Computed values

[DFT (PBEsol)] MnCu2TeO6 (space group R3): heat of formation = -1.0 eV per atom
[DFT (r2SCAN)] CdMgSSe (space group R3m, no. 160): volumetric mass density = 3.997 g cm⁻³, average nearest-neighbour interatomic distance = 2.526 Å, cell parameter a = 4.176 Å, unit cell dimension c = 40.90 Å, average distance from the Cd site to its 4 nearest neighbors = 2.590 Å
[DFT (r2SCAN)] CoIrV2 (space group R-3m, no. 166) (remark: not the ground state; doubtful): elastic stiffness c44 = 49.61 GPa, frequency of the highest optical mode at Γ in the computed cell = 267.4 cm^-1, ν (Hill average) = 0.375, polycrystalline longitudinal sound velocity = 5.226 km/s, transverse elastic wave velocity in the polycrystal = 2.338 km/s, elastic Debye temperature θD = 332.3 K
[DFT (PBEsol)] LaNaK2F6 (space group P4/mbm, no. 127): ΔE relative to the I4/m configuration = 35.52 meV per atom